DFT results

We ran r2SCAN+rVV10 on an F atom (bonded to Mo, and to Ga of the surface; one of 3 alike) of intact adsorbed MoF6 on bare (010) β-Ga₂O₃ (at a coverage of 0.73/nm²) (remark: the surface is metastable, as it has a lower form; partly dissociated, with a bond stretched by over 18%; at best metastable, as a reacted form is lower; a bond of the surface opens) and found that its interatomic distance between bonded F and Mo atoms is 2.10 Å, its bond length between adsorbate F and surface Ga is 1.86 Å and its vertical offset Δz from the highest non-H atom of the pre-adsorption surface is 1.5 Å.